DFT results

Calculations on KFrTe (space group Pnma) with r2SCAN+rVV10 yield a K 3p electron count per atom (filled states) of 6.0, an occupied K 3p band centre relative to the VBM of -13.64 eV, a Te 5s electron count per atom (filled states) of 1.8, an occupied Te 5s band centre relative to the VBM of -8.95 eV, a Te 5p electron count per atom (filled states) of 5.3 and an occupied Te 5p band centre relative to the VBM of -0.34 eV.
With r2SCAN+rVV10, we obtain for HgEuBaTe3 (space group Cmcm) a Ba 5p electron count per atom (filled states) of 6.0, a barycentre of the filled part of the Ba 5p band referenced to the Fermi energy of -14.57 eV, a Eu 5d electron count per atom (filled states) of 1.5, a Eu 4f electron count per atom (filled states) of 6.9, a barycentre of the filled part of the Eu 4f band referenced to the Fermi energy of -0.19 eV and a Hg 5d electron count per atom (filled states) of 9.9.
With r2SCAN+rVV10, we obtain for AgTe2Se (space group R3m) a Se 4p electron count per atom (filled states) of 4.5 and a barycentre of the filled part of the Se 4p band referenced to the Fermi energy of -3.50 eV.
With r2SCAN, we obtain for BiNi5La12 (space group Immm) a Bi 6s electron count per atom (filled states) of 1.7, a barycentre of the filled part of the Bi 6s band referenced to the Fermi energy of -11.00 eV, a Bi 6p electron count per atom (filled states) of 3.7 and a barycentre of the filled part of the Bi 6p band referenced to the Fermi energy of -2.63 eV.
With r2SCAN, we obtain for Pd3Te2 (space group Ibam) a Pd 4d electron count per atom (filled states) of 9.2, a barycentre of the filled part of the Pd 4d band referenced to the Fermi energy of -3.07 eV, a Te 5s electron count per atom (filled states) of 1.8, a barycentre of the filled part of the Te 5s band referenced to the Fermi energy of -12.13 eV, a Te 5p electron count per atom (filled states) of 4.1 and a barycentre of the filled part of the Te 5p band referenced to the Fermi energy of -4.27 eV.
Calculations on γ′-AlCu3 with r2SCAN yield a Cu 3d electron count per atom (filled states) of 9.7, a barycentre of the filled part of the Cu 3d band referenced to the Fermi energy of -3.52 eV, an Al 3p electron count per atom (filled states) of 2.8 and a barycentre of the filled part of the Al 3p band referenced to the Fermi energy of -4.01 eV.
Calculations on RhMg2 (space group P-62m) with r2SCAN yield a Rh 4d electron count per atom (filled states) of 9.0 and a barycentre of the filled part of the Rh 4d band referenced to the Fermi energy of -2.02 eV.
Calculations on CrTlGeS3 (space group P21/m) with r2SCAN yield a Tl 6s electron count per atom (filled states) of 1.8, an occupied Tl 6s band centre relative to the VBM of -5.59 eV, a Tl 6p electron count per atom (filled states) of 0.9, a Cr 3d electron count per atom (filled states) of 4.7, an occupied Cr 3d band centre relative to the VBM of -2.90 eV and a Ge 4s electron count per atom (filled states) of 1.6.
Calculations on GaSi2HS (space group R3m) with r2SCAN+rVV10 yield a Ga 4s electron count per atom (filled states) of 1.1, an occupied Ga 4s band centre relative to the VBM of -7.25 eV, a Ga 4p electron count per atom (filled states) of 1.7, a Si 3p electron count per atom (filled states) of 2.8, an occupied Si 3p band centre relative to the VBM of -3.29 eV and a H 1s electron count per atom (filled states) of 1.1.
With r2SCAN+rVV10, we obtain for TlRbBr4 (space group Pnna) a Rb 4p electron count per atom (filled states) of 6.0, an occupied Rb 4p band centre relative to the VBM of -8.84 eV, a Tl 6s electron count per atom (filled states) of 1.1, an occupied Tl 6s band centre relative to the VBM of -5.58 eV, a Tl 6p electron count per atom (filled states) of 1.4 and a Br 4p electron count per atom (filled states) of 5.4.
Calculations on Ir2Al9 (space group P21/c) with r2SCAN yield an Ir 5d electron count per atom (filled states) of 8.2, a barycentre of the filled part of the Ir 5d band referenced to the Fermi energy of -3.91 eV, an Al 3p electron count per atom (filled states) of 2.1 and a barycentre of the filled part of the Al 3p band referenced to the Fermi energy of -4.16 eV.
With r2SCAN+U, we obtain for UHg2CsI6 (space group R-3) a Cs 5p electron count per atom (filled states) of 6.0, an occupied Cs 5p band centre relative to the VBM of -7.66 eV, a Hg 5d electron count per atom (filled states) of 10, an occupied Hg 5d band centre relative to the VBM of -4.09 eV, a U 6d electron count per atom (filled states) of 2.7 and a U 5f electron count per atom (filled states) of 2.8.
With r2SCAN+rVV10, we obtain for OsY7Br12 (space group R-3) an Y 4d electron count per atom (filled states) of 1.8, a barycentre of the filled part of the Y 4d band referenced to the Fermi energy of -3.38 eV, an Os 5d electron count per atom (filled states) of 7.0, a barycentre of the filled part of the Os 5d band referenced to the Fermi energy of -2.39 eV, a Br 4p electron count per atom (filled states) of 5.4 and a barycentre of the filled part of the Br 4p band referenced to the Fermi energy of -5.45 eV.
With r2SCAN, we obtain for AuPt5La8 (space group I-4) an Au 5d electron count per atom (filled states) of 9.5 and a barycentre of the filled part of the Au 5d band referenced to the Fermi energy of -5.24 eV.
With r2SCAN, we obtain for Co2N (space group Pbcn) a Co 3d electron count per atom (filled states) of 7.7, a barycentre of the filled part of the Co 3d band referenced to the Fermi energy of -2.28 eV, a N 2p electron count per atom (filled states) of 4.2 and a barycentre of the filled part of the N 2p band referenced to the Fermi energy of -7.17 eV.
With r2SCAN, we obtain for AlZn7 (space group P-6m2) a Zn 3d electron count per atom (filled states) of 10, a barycentre of the filled part of the Zn 3d band referenced to the Fermi energy of -8.13 eV, an Al 3p electron count per atom (filled states) of 3.5 and a barycentre of the filled part of the Al 3p band referenced to the Fermi energy of -4.41 eV.
With r2SCAN, we obtain for ReLuCa2O6 (space group P21/c) a Lu 5d electron count per atom (filled states) of 1.3, an occupied Lu 5d band centre relative to the VBM of -5.00 eV, a Lu 4f electron count per atom (filled states) of 14, an occupied Lu 4f band centre relative to the VBM of -3.67 eV, a Re 5d electron count per atom (filled states) of 4.3 and an occupied Re 5d band centre relative to the VBM of -4.90 eV.
With r2SCAN+rVV10, we obtain for K3Cr3TaSe8 (space group R-3m) a K 3p electron count per atom (filled states) of 6.0, a barycentre of the filled part of the K 3p band referenced to the Fermi energy of -15.08 eV, a Cr 3d electron count per atom (filled states) of 4.7, a barycentre of the filled part of the Cr 3d band referenced to the Fermi energy of -2.89 eV, a Ta 5d electron count per atom (filled states) of 3.6 and a Se 4p electron count per atom (filled states) of 4.8.
Calculations on Mg14NiBi (space group P-6m2) with r2SCAN yield a Ni 3d electron count per atom (filled states) of 9.1, a barycentre of the filled part of the Ni 3d band referenced to the Fermi energy of -1.29 eV, a Bi 6s electron count per atom (filled states) of 2.0, a barycentre of the filled part of the Bi 6s band referenced to the Fermi energy of -11.56 eV, a Bi 6p electron count per atom (filled states) of 4.7 and a barycentre of the filled part of the Bi 6p band referenced to the Fermi energy of -3.46 eV.
With r2SCAN, we obtain for Mg2KCs2H7 (space group I4/mmm) a Cs 5p electron count per atom (filled states) of 6.0, an occupied Cs 5p band centre relative to the VBM of -8.07 eV, a K 3p electron count per atom (filled states) of 6.0, an occupied K 3p band centre relative to the VBM of -12.68 eV, a H 1s electron count per atom (filled states) of 1.6 and an occupied H 1s band centre relative to the VBM of -1.46 eV.
Calculations on CoTm2BaO5 (space group Pnma) with r2SCAN+U yield an O 2p electron count per atom (filled states) of 5.1 and an occupied O 2p band centre relative to the VBM of -2.54 eV.
Calculations on Nb2(PO4)3 (space group Pbcn) with r2SCAN yield a Nb 4d electron count per atom (filled states) of 2.5, a barycentre of the filled part of the Nb 4d band referenced to the Fermi energy of -6.78 eV, a P 3p electron count per atom (filled states) of 1.0, a barycentre of the filled part of the P 3p band referenced to the Fermi energy of -8.74 eV, an O 2p electron count per atom (filled states) of 4.8 and a barycentre of the filled part of the O 2p band referenced to the Fermi energy of -6.36 eV.
Calculations on HfCoF6 (space group C2/m) with r2SCAN+U+rVV10 yield a Co 3d electron count per atom (filled states) of 7.1, an occupied Co 3d band centre relative to the VBM of -2.05 eV, a Hf 5d electron count per atom (filled states) of 1.4, an occupied Hf 5d band centre relative to the VBM of -4.79 eV, a F 2p electron count per atom (filled states) of 5.6 and an occupied F 2p band centre relative to the VBM of -3.76 eV.
Calculations on GeSiON2 (space group P21) with r2SCAN yield a Ge 4s electron count per atom (filled states) of 0.7, an occupied Ge 4s band centre relative to the VBM of -9.70 eV, a Ge 4p electron count per atom (filled states) of 1.1, an occupied Ge 4p band centre relative to the VBM of -4.59 eV, a Si 3p electron count per atom (filled states) of 1.0 and an occupied Si 3p band centre relative to the VBM of -4.66 eV.
With r2SCAN, we obtain for In2ZnBa5 (space group Pbam) a Ba 5p electron count per atom (filled states) of 6.0, a barycentre of the filled part of the Ba 5p band referenced to the Fermi energy of -14.36 eV, a Zn 3d electron count per atom (filled states) of 10, a barycentre of the filled part of the Zn 3d band referenced to the Fermi energy of -7.27 eV, an In 5s electron count per atom (filled states) of 1.7 and a barycentre of the filled part of the In 5s band referenced to the Fermi energy of -4.92 eV.
Calculations on C8H7Br3N2O3 (space group P-1) with r2SCAN+rVV10 yield a N 2p electron count per atom (filled states) of 3.5, an occupied N 2p band centre relative to the VBM of -5.88 eV, a Br 4p electron count per atom (filled states) of 5.0 and an occupied Br 4p band centre relative to the VBM of -3.21 eV.
Calculations on Re2Ce2Si2C (space group C2/m) with r2SCAN yield a Ce 5d electron count per atom (filled states) of 2.3, a barycentre of the filled part of the Ce 5d band referenced to the Fermi energy of -2.64 eV, a Ce 4f electron count per atom (filled states) of 1.1, a barycentre of the filled part of the Ce 4f band referenced to the Fermi energy of -0.41 eV, a Re 5d electron count per atom (filled states) of 6.0 and a barycentre of the filled part of the Re 5d band referenced to the Fermi energy of -2.81 eV.
Calculations on UPaLi2N4 (space group I-4m2) with r2SCAN yield a Pa 6d electron count per atom (filled states) of 2.0, an occupied Pa 6d band centre relative to the VBM of -4.18 eV, a Pa 5f electron count per atom (filled states) of 1.5, an occupied Pa 5f band centre relative to the VBM of -2.89 eV, a U 6d electron count per atom (filled states) of 1.9 and an occupied U 6d band centre relative to the VBM of -4.12 eV.
Calculations on TaOsCsO6 (space group Imma) with r2SCAN yield an O 2p electron count per atom (filled states) of 4.9 and a barycentre of the filled part of the O 2p band referenced to the Fermi energy of -3.97 eV.
Calculations on LaPdPt2Ga2 (space group Cmmm) with r2SCAN yield a La 5d electron count per atom (filled states) of 2.0, a barycentre of the filled part of the La 5d band referenced to the Fermi energy of -3.13 eV, a La 4f electron count per atom (filled states) of 0.2, a barycentre of the filled part of the La 4f band referenced to the Fermi energy of -2.39 eV, a Pd 4d electron count per atom (filled states) of 9.2 and a barycentre of the filled part of the Pd 4d band referenced to the Fermi energy of -3.71 eV.
With r2SCAN+U, we obtain for Sn2Fe3Li5O10 (space group P-1) a Fe 3d electron count per atom (filled states) of 6.0, an occupied Fe 3d band centre relative to the VBM of -4.55 eV, a Sn 5s electron count per atom (filled states) of 0.6, an occupied Sn 5s band centre relative to the VBM of -7.87 eV, a Sn 5p electron count per atom (filled states) of 0.9 and an occupied Sn 5p band centre relative to the VBM of -5.52 eV.
With r2SCAN, we obtain for CeNa2Rb2O4 (space group C2/m) an O 2p electron count per atom (filled states) of 5.0 and an occupied O 2p band centre relative to the VBM of -0.85 eV.